{"formula": "loss of CO from adsorbed Rh(acac)(CO), giving Rh(acac)* and CO*, on Rh(100)", "case": "acac: acetylacetonate", "xc": "RPBE//rev-vdW-DF2", "transition-state energy relative to the adsorbed reactant [eV]": 0.48}
{"formula": "dissociation of adsorbed H₂O to adsorbed OH and H on Ir(211) with 1.6 preadsorbed acetylacetonate ligands per nm²", "case": "1.82 nm² cell, acac: acetylacetonate", "xc": "r2SCAN+rVV10//rev-vdW-DF2", "remark": "the same calculation in rev-vdW-DF2 missed its lab check on clean surfaces' barriers; the layer rearranges into a lower form than its reference; the layer has a lower arrangement that the search missed; counts from the reactant's rearranged layer; the top may be too high, as its layer is in a higher form than the reactant's; the search may have missed a lower arrangement of the layer", "transition-state energy relative to the adsorbed reactant [eV]": 0.80}
{"formula": "dissociation of adsorbed CH₃CH(CH₃)OH into adsorbed CH₃CH(CH₃)O and H on CH₂CHCHCH₂-precovered Ru(0001) (2.0 CH₂CHCHCH₂ per nm²)", "case": "1.02 nm² of surface per periodic cell", "xc": "r2SCAN+rVV10//rev-vdW-DF2", "remark": "the same calculation in rev-vdW-DF2 missed its lab check on clean surfaces' barriers", "transition-state energy relative to the adsorbed reactant [eV]": 0.56, "ΔETS relative to the clean surface (gas-phase reference for both) [eV]": 0.09}